Within LAK, an oxygen vacancy in a stack of (010)-oriented monoclinic HfO2 between two Mo(110) electrodes (3-fold Hf-coordinated site in m-HfO2, 9.6 Å from the electrode's outermost plane at interface 2, 9.4×10¹³ cm⁻²) (remark: one site in one model) is found to have a defect charge state with E_F aligned to the electrode Fermi level of 0.00 e and an electrons donated by the defect to the electrode (Bader) of 0.01. Within DFT (r2SCAN), V_O in TiN(001)/m-HfO2(010)/TiN(001) with 7.5×10¹⁴ cm⁻² extra O (3-fold Hf-coordinated site in m-HfO2, 10.0 Å from the electrode's outermost plane at interface 1, 9.4×10¹³ cm⁻²) (remark: one site in one model; another charge is nearly as low) is found to have a defect charge state with E_F aligned to the electrode Fermi level of 1 e, an electrons donated by the defect to the electrode (Bader) of 0.34 and a shortest distance across the vacancy, Hf-Hf of 3.46 Å. nitrogen on oxygen's site in a stack of monoclinic HfO2(010) sandwiched between W(110) electrodes (3-fold Hf-coordinated site in m-HfO2, 9.8 Å from the electrode's outermost plane at interface 1, 9.4×10¹³ cm⁻²) was studied in hybrid DFT (HSE06) (remark: one site in one model), where its defect charge state with E_F aligned to the electrode Fermi level equals -1 e, its electrons donated by the defect to the electrode (Bader) equals -0.28, its shortest bond length of the N atom, to Hf equals 1.98 Å and its Bader charge on N equals -1.70 e. interstitial H in a stack of orthorhombic Hf0.5Zr0.5O2 between W(001) electrodes with 6.0 more O per nm² (8.5 Å from the electrode's outer plane at interface 2, in the orthorhombic Hf0.5Zr0.5O2, 7.5×10¹³ per cm²) was studied in DFT (r2SCAN) (remark: one site in one model), where its defect charge state with E_F aligned to the electrode Fermi level equals 1 e, its electrons donated by the defect to the electrode (Bader) equals 0.38, its Bader charge on H equals 0.57 e and its shortest bond length of the H atom, to O equals 0.970 Å. O vacancy in amorphous Al2O3 stack with Mo(110) electrodes (within the amorphous Al2O3 layer, d = 7.3 Å from the electrode's outermost plane, interface 2, 3 Al neighbours, 8.9×10¹³ cm^-2) was studied in hybrid DFT (HSE06) (remark: one site in one model; another charge is nearly as low), where its defect charge state with E_F aligned to the electrode Fermi level equals 0.00 e, its electrons donated by the defect to the electrode (Bader) equals -0.02 and its shortest distance across the vacancy, Al-Al equals 2.62 Å. vacant O site in a stack of non-crystalline HfO2 between TaN(001) contacts with 4.8×10¹⁴ more O atoms per cm² (within the amorphous HfO2 layer, d = 7.9 Å from the electrode's outermost plane, interface 1, 4 Hf neighbours, 8.0×10¹³ cm^-2) was studied in DFT (r2SCAN) (remark: one site in one model; only metastable here), where its defect charge state with E_F aligned to the electrode Fermi level equals 0.00 e, its electrons donated by the defect to the electrode (Bader) equals -0.01 and its shortest distance across the vacancy, Hf-Hf equals 3.17 Å. Within DFT (r2SCAN), an oxygen vacancy in an O-rich W(110)/a-Al2O3/W(110) stack (6.2 additional O per nm²) (within the amorphous Al2O3 layer, d = 5.4 Å from the electrode's outermost plane, interface 1, 4 Al neighbours, 8.8×10¹³ cm^-2) (remark: one site in one model) is found to have a defect charge state with E_F aligned to the electrode Fermi level of 2 e, an electrons donated by the defect to the electrode (Bader) of 0.93 and a shortest distance across the vacancy, Al-Al of 3.15 Å. interstitial H in a heterostructure of amorphous ZrO2 between TiN(001) electrodes carrying 5.2 extra O per square nanometre (8.1 Å from the outermost electrode plane at interface 1, in a-ZrO2, 8.6×10¹³ cm⁻²) was studied in LAK (remark: one site in one model), where its defect charge state with E_F aligned to the electrode Fermi level equals 1 e, its electrons donated by the defect to the electrode (Bader) equals 0.34 and its Bader charge on H equals 0.57 e. Within LAK, oxygen interstitial in an amorphous HfO2 capacitor stack with Pt(111) electrodes (9.3 Å from the outermost electrode plane at interface 2, in a-HfO2, 9.9×10¹³ cm⁻²) (remark: one site in one model; the defect moves or rebonds away from this site; includes another atom's leaving its site; the charge is unsure; run without spin) is found to have a defect charge state with E_F aligned to the electrode Fermi level of -2 e. O vacancy in amorphous Al2O3 stack with Ru(0001) electrodes (within the amorphous Al2O3 layer, d = 5.4 Å from the electrode's outermost plane, interface 1, 3 Al neighbours, 10.5×10¹³ cm^-2) was studied in LAK (remark: one site in one model; only metastable here; another charge is nearly as low), where its defect charge state with E_F aligned to the electrode Fermi level equals 0.00 e and its electrons donated by the defect to the electrode (Bader) equals 0.01. Within hybrid DFT (HSE06), an oxygen vacancy in an O-rich W(110)/a-SiO2/W(110) stack (1.8 additional O per nm²) (within the amorphous SiO2 layer, d = 8.0 Å from the electrode's outermost plane, interface 2, 2 Si neighbours, 8.8×10¹³ cm^-2) (remark: one site in one model) is found to have a defect charge state with E_F aligned to the electrode Fermi level of 0.00 e, an electrons donated by the defect to the electrode (Bader) of 0.06 and a shortest distance across the vacancy, Si-Si of 2.46 Å. an O vacancy in a TaC(001)/monoclinic HfO2(001)/TaC(001) stack (3-fold Hf-coordinated site in m-HfO2, 6.3 Å from the electrode's outermost plane at interface 2, 7.5×10¹³ cm⁻²) was studied in hybrid DFT (HSE06) (remark: one site in one model), where its defect charge state with E_F aligned to the electrode Fermi level equals 0.00 e, its electrons donated by the defect to the electrode (Bader) equals 0.00 and its shortest distance across the vacancy, Hf-Hf equals 3.31 Å.